Calculated properties

r²SCAN on HSE06 geometries run on BN (F-43m), Mg–vacancy complex (MgB–VB), charge -1, spin 1/2, about C1 symmetry, nucleus: N with 4 B at 1.56 to 1.58 Å, 2.43 Å from the atom with the most spin (remark: the ground state is unsure) finished: CQ(¹⁴N) = 0.17 MHz, Voronoi spin population of the atom = 0.042 electrons
r²SCAN on HSE06 geometries run on w-AlN, Sc–N complex (Sc_Al–Nᵢ), charge +2, spin 1/2, about Cs symmetry, nucleus: N with 4 Al at 1.83 to 1.91 Å, 2.91 Å from the atom with the most spin, mean of 2 alike finished: CQ(¹⁴N) = 0.29 MHz, Voronoi spin population of the atom = 0.011 electrons